Simulation summary

Formula; Symmetry; System; Method; Remark; Result
Ru; P63/mmc; free-standing 1.76 nm thick (11-20) film, 13 atomic layers, 300 K, current along [1-100]; PBEsol + non-self-consistent spin-orbit coupling on rescaled r2SCAN geometries; "not checked against measurements; functionals differ widely on its moments"; "ballistic conductance per width 15.4 G₀/nm; ballistic conductance per cross-sectional area 0.683 ×10¹⁵ S/m²; ratio to the bulk's ballistic conductance per area 0.485; ratio to the bulk's conductivity (at the same constant relaxation time) 0.206"
molybdenum silicide MoSi₂; No. 139; freestanding 1.17 nm (001) film, 9 atomic layers thick, terminated on each side by Si 1.29 Å above the next Mo plane before relaxation, current in the [010] direction at 300 K; PBEsol on rescaled r2SCAN geometries; not checked against measurements; "ballistic conductance per width 3.82 G₀/nm; ballistic conductance per cross-sectional area 0.253 ×10¹⁵ S/m²; ratio to the bulk's ballistic conductance per area 2.15; ratio to the bulk's conductivity (at the same constant relaxation time) 1.87"
CoSi2; Fm-3m; free-standing 0.61 nm thick (111) film, 6 atomic layers, both faces Si-terminated and cut 0.77 Å above the next Co layer, with 8.2 H atoms/nm² adsorbed in an ordered layer on the top face, 300 K, current along [10-1]; PBEsol on rescaled r2SCAN geometries; not checked against measurements; "ballistic conductance per width (Fermi level shifted by -0.2 eV) 5.91 G₀/nm; ballistic conductance per width (Fermi level shifted by -0.1 eV) 5.12 G₀/nm; ballistic conductance per width (Fermi level shifted by +0.1 eV) 4.15 G₀/nm; ballistic conductance per width (Fermi level shifted by +0.2 eV) 4.03 G₀/nm"
Ir; No. 225; freestanding 1.16 nm (100) film, thickness: 6 atomic layers, top-side adsorbate: ordered Cl at 6.7 atoms/nm², temperature: 300 K, transport direction: [011]; r²SCAN; not checked against measurements; "ballistic conductance per width 17.1 G₀/nm; ballistic conductance per cross-sectional area 1.15 ×10¹⁵ S/m²; ratio to the bulk's ballistic conductance per area 0.571; ratio to the bulk's conductivity (at the same constant relaxation time) 0.396; ratio to the clean film's ballistic conductance (along the same crystal direction) 0.676"
Co; No. 194; freestanding 0.4 nm (0001) film, [112̄0] transport, 2 ML slab, 300 K; RPBE on rescaled PBEsol geometries; not checked against measurements; "ballistic conductance per width (Fermi level shifted by -0.2 eV) 6.48 G₀/nm; ballistic conductance per width (Fermi level shifted by -0.1 eV) 6.89 G₀/nm; ballistic conductance per width (Fermi level shifted by +0.1 eV) 6.24 G₀/nm; ballistic conductance per width (Fermi level shifted by +0.2 eV) 5.98 G₀/nm"
RuAl intermetallic; No. 221; freestanding 1.05 nm (110) film, thickness: 5 atomic layers, top-side adsorbate: ordered H at 7.9 atoms/nm², temperature: 300 K, transport direction: [001]; RPBE on rescaled r2SCAN geometries; "not checked against measurements; functionals differ widely on its moments"; "ballistic conductance per width (Fermi level shifted by -0.2 eV) 14.7 G₀/nm; ballistic conductance per width (Fermi level shifted by -0.1 eV) 14.9 G₀/nm; ballistic conductance per width (Fermi level shifted by +0.1 eV) 13.6 G₀/nm; ballistic conductance per width (Fermi level shifted by +0.2 eV) 13.3 G₀/nm"
zirconium nitride ZrN; No. 225; freestanding 1.19 nm (111) film, 9-atomic-layer slab, Zr termination on both surfaces, 300 K, current ∥ [12̄1]; RPBE on rescaled r2SCAN geometries; not checked against measurements; "ballistic conductance per width (Fermi level shifted by -0.2 eV) 10.2 G₀/nm; ballistic conductance per width (Fermi level shifted by -0.1 eV) 9.54 G₀/nm; ballistic conductance per width (Fermi level shifted by +0.1 eV) 8.92 G₀/nm; ballistic conductance per width (Fermi level shifted by +0.2 eV) 9.55 G₀/nm"
TiN; Fm-3m; free-standing 1.06 nm thick (100) film, 5 atomic layers, 300 K, current along [001]; r²SCAN; not checked against measurements; "ballistic conductance per width (Fermi level shifted by -0.2 eV) 15.2 G₀/nm; ballistic conductance per width (Fermi level shifted by -0.1 eV) 15.7 G₀/nm; ballistic conductance per width (Fermi level shifted by +0.1 eV) 16.4 G₀/nm; ballistic conductance per width (Fermi level shifted by +0.2 eV) 16.3 G₀/nm"
CuAl₂ intermetallic; No. 140; freestanding 1.84 nm (110) film, [11̄1̄] transport at 300 K, 17-atomic-layer slab with two Al-terminated surfaces, each cleaved 1.35 Å above the underlying Al layer; RPBE on rescaled r2SCAN geometries; not checked against measurements; "ballistic conductance per width (Fermi level shifted by -0.2 eV) 20.6 G₀/nm; ballistic conductance per width (Fermi level shifted by -0.1 eV) 20.2 G₀/nm; ballistic conductance per width (Fermi level shifted by +0.1 eV) 19.3 G₀/nm; ballistic conductance per width (Fermi level shifted by +0.2 eV) 17.7 G₀/nm"
platinum silicide PtSi; No. 62; freestanding 1.19 nm (001) film, 16 atomic layers thick, terminated on each side by Si 0.66 Å above the next Pt plane before relaxation, current in the [010] direction at 300 K; PBEsol + non-self-consistent spin-orbit coupling on rescaled r2SCAN geometries; not checked against measurements; "ballistic conductance per width (Fermi level shifted by -0.2 eV) 8.06 G₀/nm; ballistic conductance per width (Fermi level shifted by -0.1 eV) 7.45 G₀/nm; ballistic conductance per width (Fermi level shifted by +0.1 eV) 6.77 G₀/nm; ballistic conductance per width (Fermi level shifted by +0.2 eV) 7.52 G₀/nm"
Pt; Fm-3m; free-standing 0.9 nm thick (111) film, 4 atomic layers, 300 K, current along [1-21]; RPBE on rescaled PBEsol geometries; not checked against measurements; "ballistic conductance per width (Fermi level shifted by -0.2 eV) 20.0 G₀/nm; ballistic conductance per width (Fermi level shifted by -0.1 eV) 20.7 G₀/nm; ballistic conductance per width (Fermi level shifted by +0.1 eV) 17.0 G₀/nm; ballistic conductance per width (Fermi level shifted by +0.2 eV) 15.4 G₀/nm"
molybdenum phosphide MoP; No. 187; freestanding 1.12 nm (101̄0) film, 8 atomic layers thick, different top and bottom surfaces, ordered adsorption of N (9.7 atoms/nm²) on the P-terminated top only, conduction along [0001] at 300 K; PBEsol on rescaled r2SCAN geometries; not checked against measurements; "ballistic conductance per width 8.73 G₀/nm; ballistic conductance per cross-sectional area 0.607 ×10¹⁵ S/m²; ratio to the bulk's ballistic conductance per area 0.801; ratio to the bulk's conductivity (at the same constant relaxation time) 0.738; ratio to the clean film's ballistic conductance (along the same crystal direction) 0.990"
W; No. 229; freestanding 1.11 nm (100) film, [011] transport, 7 ML slab, 300 K; r²SCAN; "not checked against measurements; the relaxation wasn't fully converged; magnetic here, unlike the bulk, perhaps spuriously; functionals differ widely on its moments"; "ballistic conductance per width (Fermi level shifted by -0.2 eV) 12.2 G₀/nm; ballistic conductance per width (Fermi level shifted by -0.1 eV) 12.2 G₀/nm; ballistic conductance per width (Fermi level shifted by +0.1 eV) 13.7 G₀/nm; ballistic conductance per width (Fermi level shifted by +0.2 eV) 13.6 G₀/nm"
nickel silicide NiSi₂; No. 225; freestanding 2.18 nm (111) film, 21 atomic layers thick, terminated on each side by Si 0.78 Å above the next Ni plane before relaxation, current in the [12̄1] direction at 300 K; RPBE on rescaled r2SCAN geometries; not checked against measurements; "ballistic conductance per width (Fermi level shifted by -0.2 eV) 13.0 G₀/nm; ballistic conductance per width (Fermi level shifted by -0.1 eV) 13.8 G₀/nm; ballistic conductance per width (Fermi level shifted by +0.1 eV) 15.7 G₀/nm; ballistic conductance per width (Fermi level shifted by +0.2 eV) 16.9 G₀/nm"
NiAl intermetallic; No. 221; freestanding 0.72 nm (100) film, conduction along [011] at 300 K, ordered array of 6.1 oxygen adatoms per nm² on the upper face of 5 atomic layers ending in aluminum on both sides; RPBE on rescaled r2SCAN geometries; not checked against measurements; "ballistic conductance per width 8.35 G₀/nm; ballistic conductance per cross-sectional area 0.888 ×10¹⁵ S/m²; ratio to the bulk's ballistic conductance per area 0.890; ratio to the bulk's conductivity (at the same constant relaxation time) 0.654"
titanium silicide TiSi₂; No. 70; freestanding 1.49 nm (001) film, cell axes a, b, c in order of increasing length, atomic layers: 7, temperature: 300 K, transport direction: [11̄0]; r²SCAN; not checked against measurements; "ballistic conductance per width (Fermi level shifted by -0.2 eV) 8.58 G₀/nm; ballistic conductance per width (Fermi level shifted by -0.1 eV) 7.18 G₀/nm; ballistic conductance per width (Fermi level shifted by +0.1 eV) 7.55 G₀/nm; ballistic conductance per width (Fermi level shifted by +0.2 eV) 9.99 G₀/nm"